## BaZrSe3 (Pm-3m)
r²SCAN results
average volume per atom: 29.1 Å³/atom

## CN3Ti4 (#139)
r2SCAN+rVV10+SOC results
average volume per atom: 9.6 Å³/atom

## AsGa2N4Sb3 (#160)
HSE12s results
average volume per atom: 19.5 Å³/atom

## I3Rb2Tl (#71), (001) in-plane biaxial strain of +1.5%
HSE06 results
average volume per atom: 50.1 Å³/atom

## BaMg (#123)
PBEsol results
average volume per atom: 39.2 Å³/atom

## Au2CdSSe2SiTe (#8)
PBEsol results
average volume per atom: 24.5 Å³/atom

## TiIrRhPt (Pmmm), +1.5% uniaxial strain along [100]
r²SCAN results
average volume per atom: 14.4 Å³/atom

## HfTaV (#74)
HISS+SOC results
remark: doubtful: the cells may be in different spin or electronic states, so their differences needn't come from the stated change
average volume per atom: 18.4 Å³/atom